Simulation summary

Nb2 adsorbed on single-layer 1T-HfS2 (lowest-energy structure found, unreacted with the surface) was studied in r²SCAN+rVV10 (remark: this method missed its lab check), where its Eb/n relative to isolated adatoms (positive = attractive) equals -0.01 eV, its ΔE for detaching one adatom to infinite separation on the surface equals -0.02 eV, its formation energy per atom with respect to bulk metal equals 2.31 eV and its cohesive energy per atom of the adsorbed cluster, including its bonding to the surface, vs. free atoms (positive = bound) equals 4.45 eV. Within r²SCAN+rVV10, a 6-atom Ni cluster on bare TiC(100) (lowest form found, unreacted with the surface) (remark: this method missed its lab check) is found to have an Eb/n relative to isolated adatoms (positive = attractive) of 0.74 eV, a formation energy per atom with respect to bulk metal of 0.85 eV, a cohesive energy per atom of the adsorbed cluster, including its bonding to the surface, vs. free atoms (positive = bound) of 4.00 eV, an E_frag (4 + 2 atoms, fragments adsorbed) of 1.04 eV and an E_frag (3 + 3 atoms, fragments adsorbed) of 1.66 eV. Within RPBE, a 3-atom Mg cluster on Mo(110), with half a layer of O in threefold hollows (2×1) (lowest form found, including any reaction with the surface) (remark: the same calculation in r2SCAN+rVV10 missed its lab check; it reacts with the surface, and a lower structure may well be missing) is found to have an Eb/n relative to isolated adatoms (positive = attractive) of 0.29 eV, a formation energy per atom with respect to bulk metal of -0.36 eV and a cohesive energy per atom of the adsorbed cluster, including its bonding to the surface, vs. free atoms (positive = bound) of 1.69 eV. a 4-atom nickel cluster supported on the bare (10-10) surface of wurtzite ZnO (lowest-energy structure found, unreacted with the surface) was studied in rev-vdW-DF2 (remark: the same calculation in r2SCAN+rVV10 missed its lab check; the intact adatom is only metastable; a cluster changed between flat and heaped in this method; the flat form isn't level), where its Eb/n relative to isolated adatoms (positive = attractive) equals 0.79 eV. the MgO(100)-supported Fe_2 cluster (bare support) (lowest-energy structure found, unreacted with the surface) was studied in r²SCAN+rVV10 (remark: this method missed its lab check), where its Eb/n relative to isolated adatoms (positive = attractive) equals 0.25 eV, its ΔE for detaching one adatom to infinite separation on the surface equals 0.50 eV, its formation energy per atom with respect to bulk metal equals 2.93 eV and its cohesive energy per atom of the adsorbed cluster, including its bonding to the surface, vs. free atoms (positive = bound) equals 1.96 eV. Within rev-vdW-DF2, a 4-atom Pt cluster on hydroxylated monoclinic HfO2(-111), with 2.3 terminal OH and 2.3 bridging OH per nm² (lowest-energy structure found, unreacted with the surface) (remark: the same calculation in r2SCAN+rVV10 missed its lab check) is found to have an Eb/n relative to isolated adatoms (positive = attractive) of 0.39 eV, a ΔE for detaching one adatom to infinite separation on the surface of 0.95 eV and a formation energy per atom with respect to bulk metal of 1.76 eV. the RuO2(110)-supported Au_6 cluster (bare support) (lowest-energy structure found, unreacted with the surface) was studied in r²SCAN+rVV10 (remark: this method missed its lab check; the slab's magnetism may be an artefact), where its Eb/n relative to isolated adatoms (positive = attractive) equals 1.12 eV, its ΔE for detaching one adatom to infinite separation on the surface equals 1.13 eV, its formation energy per atom with respect to bulk metal equals 0.82 eV, its cohesive energy per atom of the adsorbed cluster, including its bonding to the surface, vs. free atoms (positive = bound) equals 3.00 eV, its E_frag (4 + 2 atoms, fragments adsorbed) equals 0.95 eV and its E_frag (3 + 3 atoms, fragments adsorbed) equals 1.33 eV. Within PBEsol, monolayer MoTe2 with an adsorbed Ni_2 cluster (lowest-energy structure found, unreacted with the surface) (remark: the same calculation in r2SCAN+rVV10 missed its lab check; an atom lies within the surface; rests on an intact structure that is metastable against reacting with the surface) is found to have an Eb/n relative to isolated adatoms (positive = attractive) of -0.34 eV, a ΔE for detaching one adatom to infinite separation on the surface of -0.68 eV, a formation energy per atom with respect to bulk metal of 1.22 eV and a cohesive energy per atom of the adsorbed cluster, including its bonding to the surface, vs. free atoms (positive = bound) of 4.24 eV. Bi5 adsorbed on single-layer 1T-PtSe2 (lowest-energy structure found, unreacted with the surface) was studied in r²SCAN+rVV10 (remark: this method missed its lab check), where its Eb/n relative to isolated adatoms (positive = attractive) equals 1.47 eV, its ΔE for detaching one adatom to infinite separation on the surface equals 1.21 eV, its cohesive energy per atom of the adsorbed cluster, including its bonding to the surface, vs. free atoms (positive = bound) equals 2.09 eV and its E_frag (3 + 2 atoms, fragments adsorbed) equals 2.13 eV. Within r²SCAN+rVV10, the TaC(100)-supported Bi_5 cluster (bare support) (lowest-energy structure found, unreacted with the surface) (remark: this method missed its lab check) is found to have an Eb/n relative to isolated adatoms (positive = attractive) of -0.18 eV, a ΔE for detaching one adatom to infinite separation on the surface of -0.10 eV, a cohesive energy per atom of the adsorbed cluster, including its bonding to the surface, vs. free atoms (positive = bound) of 2.74 eV and an E_frag (3 + 2 atoms, fragments adsorbed) of 0.12 eV. Within PBEsol, a 2-atom Ru cluster on bare monoclinic WO3(001) (lowest form found, unreacted with the surface) (remark: the same calculation in r2SCAN+rVV10 missed its lab check; an atom lies within the surface) is found to have an Eb/n relative to isolated adatoms (positive = attractive) of 0.61 eV, a ΔE for detaching one adatom to infinite separation on the surface of 1.21 eV, a formation energy per atom with respect to bulk metal of 2.77 eV and a cohesive energy per atom of the adsorbed cluster, including its bonding to the surface, vs. free atoms (positive = bound) of 4.99 eV. a 4-atom Fe cluster on Ta(110) (lowest form found, unreacted with the surface) was studied in r²SCAN+rVV10 (remark: this method missed its lab check), where its Eb/n relative to isolated adatoms (positive = attractive) equals 0.18 eV, its ΔE for detaching one adatom to infinite separation on the surface equals 0.23 eV, its formation energy per atom with respect to bulk metal equals 0.34 eV, its cohesive energy per atom of the adsorbed cluster, including its bonding to the surface, vs. free atoms (positive = bound) equals 4.54 eV and its E_frag (2 + 2 atoms, fragments adsorbed) equals 0.40 eV. a cluster of 2 titanium atoms on the bare (001) face of C54 TiSi2 (minimum-energy geometry found, adsorbate–surface reaction allowed) was studied in r²SCAN+rVV10 (remark: this method missed its lab check; may include a change of the surface itself; it reacts with the surface, and a lower structure may well be missing; the thin slab distorts; the surface is metastable, as it has a lower form), where its Eb/n relative to isolated adatoms (positive = attractive) equals -1.39 eV, its formation energy per atom with respect to bulk metal equals -0.94 eV and its cohesive energy per atom of the adsorbed cluster, including its bonding to the surface, vs. free atoms (positive = bound) equals 5.81 eV. Within RPBE, Ti_4 on tetragonal W2N (β-Mo2N type), clean (001) surface (lowest-energy structure found, unreacted with the surface) (remark: the same calculation in r2SCAN+rVV10 missed its lab check; the intact adatom is only metastable; rests on an intact structure that is metastable against reacting with the surface; the surface is metastable, as it has a lower form) is found to have an Eb/n relative to isolated adatoms (positive = attractive) of 0.48 eV and a ΔE for detaching one adatom to infinite separation on the surface of 1.31 eV. Within HSE06+D3(BJ)//r²SCAN+rVV10, Mn ad-cluster of 4 atoms on a freestanding MoS2 sheet one layer thick, lacking one in 16 of its top S atoms (lowest-energy structure found, unreacted with the surface) (remark: the same calculation in r2SCAN+rVV10 missed its lab check; each separated part has a vacancy of its own; its magnetic state differs between methods; the flat form isn't level) is found to have an Eb/n relative to isolated adatoms (positive = attractive) of -1.42 eV and an E_frag (2 + 2 atoms, fragments adsorbed) of -1.87 eV. a 5-atom Pd cluster on β-Si3N4(10-10) with 4.5 NH2 and 4.5 NH per nm² (lowest form found, unreacted with the surface) was studied in PBEsol (remark: the same calculation in r2SCAN+rVV10 missed its lab check; may include a change of the surface itself), where its Eb/n relative to isolated adatoms (positive = attractive) equals 0.74 eV and its ΔE for detaching one adatom to infinite separation on the surface equals 1.33 eV. Re_3 adsorbed on bare NiSi(010) in the Pnma setting with b as the shortest cell edge (minimum-energy geometry found, adsorbate–surface reaction allowed) was studied in r²SCAN+rVV10 (remark: this method missed its lab check; may include a change of the surface itself; it reacts with the surface, and a lower structure may well be missing; the thin slab distorts; the surface is metastable, as it has a lower form), where its Eb/n relative to isolated adatoms (positive = attractive) equals 0.32 eV, its formation energy per atom with respect to bulk metal equals 0.63 eV and its cohesive energy per atom of the adsorbed cluster, including its bonding to the surface, vs. free atoms (positive = bound) equals 7.33 eV. Within r²SCAN+rVV10, Ag6/Rh(111) (lowest-energy structure found, unreacted with the surface) (remark: this method missed its lab check; the slab's magnetism may be an artefact; a cluster changed between flat and heaped in this method) is found to have an Eb/n relative to isolated adatoms (positive = attractive) of 0.28 eV, a ΔE for detaching one adatom to infinite separation on the surface of 0.43 eV, a formation energy per atom with respect to bulk metal of 0.03 eV, a cohesive energy per atom of the adsorbed cluster, including its bonding to the surface, vs. free atoms (positive = bound) of 3.15 eV, an E_frag (4 + 2 atoms, fragments adsorbed) of 0.65 eV and an E_frag (3 + 3 atoms, fragments adsorbed) of 0.62 eV. Within PBEsol, In_4 on clean rutile TiO2(110) (lowest-energy structure found, unreacted with the surface) (remark: the same calculation in r2SCAN+rVV10 missed its lab check; a larger cell may hold a lower, longer shape; depends on the slab's thickness) is found to have an Eb/n relative to isolated adatoms (positive = attractive) of -0.37 eV, a cohesive energy per atom of the adsorbed cluster, including its bonding to the surface, vs. free atoms (positive = bound) of 2.32 eV and an E_frag (2 + 2 atoms, fragments adsorbed) of -0.69 eV. the InP(110)-supported Au_6 cluster (bare support) (lowest-energy structure found, unreacted with the surface) was studied in r²SCAN+rVV10 (remark: this method missed its lab check; rests on an intact structure that is metastable against reacting with the surface; the flat form isn't level), where its Eb/n relative to isolated adatoms (positive = attractive) equals 0.64 eV, its formation energy per atom with respect to bulk metal equals 0.56 eV, its cohesive energy per atom of the adsorbed cluster, including its bonding to the surface, vs. free atoms (positive = bound) equals 3.26 eV, its E_frag (4 + 2 atoms, fragments adsorbed) equals 0.41 eV and its E_frag (3 + 3 atoms, fragments adsorbed) equals 0.62 eV. Within RPBE, Mg6/Pt(111) (lowest-energy structure found, unreacted with the surface) (remark: the same calculation in r2SCAN+rVV10 missed its lab check; a larger cell may hold a lower, longer shape) is found to have an Eb/n relative to isolated adatoms (positive = attractive) of -0.27 eV, a ΔE for detaching one adatom to infinite separation on the surface of -0.40 eV, a formation energy per atom with respect to bulk metal of -1.06 eV, a cohesive energy per atom of the adsorbed cluster, including its bonding to the surface, vs. free atoms (positive = bound) of 2.39 eV, an E_frag (4 + 2 atoms, fragments adsorbed) of -0.53 eV and an E_frag (3 + 3 atoms, fragments adsorbed) of -0.76 eV. Within rev-vdW-DF2, a cluster of 6 W atoms on α-cristobalite SiO2(101) terminated by 2.4 OSi(CH3)3 and 2.4 OH groups per square nanometer (lowest-energy structure found, unreacted with the surface) (remark: the same calculation in r2SCAN+rVV10 missed its lab check; may include a change of the surface itself; an atom lies within the surface; includes the cost of raising sunken adatoms to the surface; rests on an intact structure that is metastable against reacting with the surface; the program warned about an electronic state) is found to have an Eb/n relative to isolated adatoms (positive = attractive) of 4.76 eV and a ΔE for detaching one adatom to infinite separation on the surface of 6.16 eV. Within rev-vdW-DF2, Nb_6 cluster on hydroxylated α-Al2O3(0001) with 15.3 bridging OH groups per nm² (lowest-energy structure found, unreacted with the surface) (remark: the same calculation in r2SCAN+rVV10 missed its lab check; may include a change of the surface itself; rests on an intact structure that is metastable against reacting with the surface) is found to have an Eb/n relative to isolated adatoms (positive = attractive) of 3.40 eV, a ΔE for detaching one adatom to infinite separation on the surface of 4.16 eV, a formation energy per atom with respect to bulk metal of 2.46 eV, an E_frag (4 + 2 atoms, fragments adsorbed) of 4.84 eV and an E_frag (3 + 3 atoms, fragments adsorbed) of 5.66 eV. Mg4/Al(111) (lowest-energy structure found, unreacted with the surface) was studied in r²SCAN+rVV10 (remark: this method missed its lab check), where its Eb/n relative to isolated adatoms (positive = attractive) equals 0.30 eV, its formation energy per atom with respect to bulk metal equals 0.28 eV, its cohesive energy per atom of the adsorbed cluster, including its bonding to the surface, vs. free atoms (positive = bound) equals 1.53 eV and its E_frag (2 + 2 atoms, fragments adsorbed) equals 0.66 eV.